First-principles data

crystal & space group & system & method & remark & result & expt. \\
\hline
Na3Ba3AsSb2 & No. 189 & V_Sb^0, supercell size: 27 atoms, reference: pure elements & PBEsol+D3(BJ) & doubtful: it includes the strain energy of another functional's geometry & formation energy 4.57 eV & - \\
Pb4At7I & No. 8 & - & rVV10 & - & calculated band gap 1.38 eV & - \\
magnesium gold arsenide (Mg4Au3As) & No. 166 & Cd_Au (14-fold site), site fraction 1/12 & GGA-PBEsol & - & density of states within about 0.4 eV of the Fermi level 0.287 states/eV per atom & - \\
ordered MoSSe0.5Te0.5 & No. 6 & atomically thin sheet, 2 layers thick & TASK & doubtful & ionization potential 4.30 eV & - \\
palmierite-type Ba3Nb2O8 & - & Si_O (2-fold site), site fraction 1/32 & HSE & doubtful: two programs disagree under PBEsol & largest spin moment on one atom 0.660 μB & - \\
scandium palladium nickel silicide (ScPdNiSi3) & No. 12 & Ag_Pd, site fraction 1/8 & r2SCAN+SOC & doubtful: it includes the strain energy of another functional's geometry & substitution energy 1.59 eV & - \\
Ti5Ru3 & P4/mmm & (110) surface, 4.3 Å film & HISS & - & calculated band gap 0.00 eV & - \\
titanium rhodium arsenide (TiRhAs) & No. 216 & (1 1 0) facet, film thickness 10.3 Å & HSE & - & ionization potential 4.34 eV & - \\
Sc-Hf-Al compound Sc4HfAl2 & No. 166 & - & MS1 & doubtful: it includes the strain energy of another functional's geometry & formation energy -0.21 eV/atom & - \\
V-Mn-Al compound V4MnAl & No. 123 & (1 1 0) facet, film thickness 4.2 Å & GGA-PBEsol & - & density of states within about 0.2 eV of the Fermi level 1.721 states/eV per atom & - \\
trigonal potassium hexahydridosilicate(11-20) surface & - & film thickness 10.6 Å & r²SCAN & - & ionization potential 3.94 eV & - \\
scandium zinc telluride (Sc6ZnTe2) & No. 189 & (10-10) facet, film thickness 13.3 Å & HISS & - & calculated band gap 0.00 eV & - \\
francium selenide (Fr2Se) & No. 225 & (1 1 0) facet, film thickness 8.9 Å & HSE & - & ionization potential 3.47 eV & - \\
ordered Hf0.25Zr0.5Ti0.25N & No. 156 & V_N^0 (next to 2 N, 3 Ti and 3 Zr), 32-atom host supercell & r2SCAN-L & - & density of states within about 0.4 eV of the Fermi level 0.357 states/eV per atom & - \\
Cd4FeOTe2Se2 & No. 5 & - & GGA-PBEsol & - & formation energy -0.40 eV/atom & - \\
monoclinic zinc diarsenide & - & Mn_As (site 3 of 4), site fraction 1/16 & AM05+U & - & net spin moment of the cell 4.008 μB; largest spin moment on one atom 4.361 μB & - \\
Ba-Cu-Au compound Ba4Cu2Au & No. 12 & - & r2SCAN+SOC & doubtful: it includes the strain energy of another functional's geometry & energy of mixing from Ba4Au3 and Ba4Cu3 in the C2/m structure 11.42 meV/atom & - \\
Sc-Rh-Ag compound Sc3Rh2Ag & No. 123 & (1 1 0) facet, film thickness 9.0 Å & r²SCAN & - & density of states within about 0.2 eV of the Fermi level 0.633 states/eV per atom & - \\
ordered In0.2Ga0.8P0.2As0.8(0 1 0) surface & No. 44 & film thickness 8.1 Å & PBEsol+D3 & doubtful: it includes the strain energy of another functional's geometry & surface energy 0.85 J/m2 & - \\
Mg-Ir-Zn compound MgIrZn2 & No. 119 & (1 0 0) facet, film thickness 3.8 Å & GGA-PBEsol & - & work function 3.63 eV & - \\
Ir-Rh-Co-Ni compound IrRhCoNi & No. 160 & - & GGA-PBEsol & - & lattice constant a 2.627 Å; lattice constant c 24.80 Å; density 13.87 g/cm³; mean distance to the nearest neighbour 2.496 Å; shortest distance between two atoms 2.427 Å & - \\
barium strontium bismuth sulfide (BaSr3Bi2S) & No. 107 & - & DFT-LDA & doubtful: the cell and its end members may not have kept one structure & energy of mixing from Sr4Bi2S and Ba4Bi2S in the I4/mmm structure -40.48 meV/atom & - \\
barium scandium tungsten oxide (Ba3Sc2WO9) & No. 164 & V_O^0 (next to 2 Sc), 30-atom host supercell & r²SCAN & doubtful & net spin moment of the cell 1.972 μB & - \\
ordered Sc0.2In0.6Ga0.2N(1 0 0) surface & No. 44 & film thickness 3.4 Å & HSE & doubtful: the cells may differ in a second way, such as a distortion that only some of them made, so their differences needn't come from the stated change & ionization potential 5.33 eV & - \\
RbSO2H & No. 12 & N_O (site 2 of 3), site fraction 1/16 & r²SCAN & - & net spin moment of the cell 1 μB; largest spin moment on one atom 0.461 μB & - \\
chalcopyrite copper thiogallate & No. 122 & - & r²SCAN & - & lattice constant a 5.321 Å; lattice constant c 10.50 Å & a = 5.36, c = 10.49 Å (chalcopyrite, 298 K) \\
InGa4P2As3 & I-4m2 & (100) surface, 6.0 Å film & HISS & - & electron affinity 4.65 eV & - \\
Sr-Pd-Ga compound Sr2Pd2Ga & - & thin (100)-oriented layer, approximately 10 Å thick, indexed in the unit cell of the ordered structure & HSE & - & density of states within about 0.2 eV of the Fermi level 0.406 states/eV per atom & - \\
diantimony tritelluride & - & S_Te (3-fold site) in a sheet, site fraction 1/36 & HSE & doubtful & ionization potential 5.36 eV & - \\
RbBi2 & Fd-3m & neutral Ar interstitial, 24-atom cell, Bi-rich & r²SCAN & doubtful: it includes the strain energy of another functional's geometry & formation energy 2.76 eV & - \\
barium hafnium nitride (BaHfN2) & No. 129 & Ge_N (6-fold site), site fraction 1/16 & PBEsol+SOC & doubtful: the moment doesn't fit the electron count, so bands are partly filled on this k-mesh & net spin moment of the cell 0.758 μB; largest spin moment on one atom 0.187 μB; largest orbital moment on one atom, in size 0.017 μB & - \\
palladium gold tin antimonide (Pd3AuSn2Sb6) & No. 148 & - & r²SCAN & - & lattice constant a 9.303 Å; lattice constant c 11.40 Å; density 8.655 g/cm³; mean distance to the nearest neighbour 2.697 Å; shortest distance between two atoms 2.681 Å & - \\